InAl3O6 in Cm by PBEsol => θ_D^el 617.4 K